{"formula": "β-Si3N4(0001) with 6.0 NH2 and 6.0 NH per nm², then modified (NH2 replaced by Cl: 0.7 per nm²)", "case": "recoil ejection of Cl from the surface, kick along the outward normal to the Cl atom, which has 1 Cl-Si bond to the surface and lies 0.48 Å below the highest atom, 1.50 nm² cell at 0 K, one trajectory after a recoil of 6.45 eV", "xc": "r2SCAN molecular dynamics", "remark": "the fragment may still share charge with the slab where its flight was stopped", "rise of the Cl (at 8.8 fs) [Å]": 0.51, "rise of the Cl (at 19.3 fs) [Å]": 1.06, "rise of the Cl (at 29.8 fs) [Å]": 1.56, "rise of the Cl (at 40.3 fs) [Å]": 2.02, "rise of the Cl (at 52.3 fs) [Å]": 2.51}
{"formula": "dimerized Si(100) (2×1) carrying 1.7 Cl atoms/nm² on former OH sites of an adlayer of one OH and one H per dimer, with all OH lined up on one side of the row", "case": "recoil ejection of Cl from the surface, kick along the outward normal to the Cl atom, which has 1 Cl-Si bond to the surface and lies 0.10 Å below the highest atom, 1.18 nm² cell at 0 K, one trajectory after a recoil of 5.115 eV", "xc": "r2SCAN molecular dynamics", "rise of the Cl (at 10.3 fs) [Å]": 0.52, "rise of the Cl (at 22.3 fs) [Å]": 1.06, "rise of the Cl (at 34.3 fs) [Å]": 1.50, "rise of the Cl (at 50.8 fs) [Å]": 2.01, "rise of the Cl (at 70.3 fs) [Å]": 2.51}
{"formula": "clean TiN(100) surface after addition of 5.6 Cl/nm²", "case": "recoil ejection of Cl from the surface, kick along the outward normal to the Cl atom, which has 1 Cl-Ti bond to the surface and is outermost, 0.71 nm² cell at 0 K, one trajectory after a recoil of 4.23 eV", "xc": "r2SCAN molecular dynamics", "rise of the Cl (at 12.9 fs) [Å]": 0.59, "rise of the Cl (at 24.48 fs) [Å]": 1.03, "rise of the Cl (at 40.99 fs) [Å]": 1.54, "rise of the Cl (at 60.64 fs) [Å]": 2.00, "rise of the Cl (at 88.71 fs) [Å]": 2.55}
{"formula": "clean Cu(110) surface after addition of 8.4 Cl/nm²", "case": "recoil ejection of Cl from the surface, kick along the outward normal to the Cl atom, which has 2 Cl-Cu bonds to the surface and is outermost, 0.72 nm² cell at 0 K, one trajectory after a recoil of 4.011 eV", "xc": "r2SCAN molecular dynamics", "rise of the Cl (at 13.13 fs) [Å]": 0.58, "rise of the Cl (at 24.88 fs) [Å]": 1.03, "rise of the Cl (at 42.28 fs) [Å]": 1.56, "rise of the Cl (at 64.49 fs) [Å]": 2.08}
{"formula": "α-cristobalite SiO2(101) with 4.9 single silanols per nm², then modified (added HCl: 0.6 per nm²)", "case": "recoil ejection of Cl from the surface, kick along the outward normal to the Cl atom, which has 1 Cl-Si bond to the surface and lies 1.59 Å below the highest atom, 1.63 nm² cell at 0 K, one trajectory after a recoil of 6.793 eV", "xc": "r2SCAN molecular dynamics", "rise of the Cl (at 8.79 fs) [Å]": 0.52, "rise of the Cl (at 19.29 fs) [Å]": 1.05, "rise of the Cl (at 31.29 fs) [Å]": 1.55, "rise of the Cl (at 44.79 fs) [Å]": 2.02, "rise of the Cl (at 61.29 fs) [Å]": 2.52, "rise of the Cl (at 80.79 fs) [Å]": 3.02}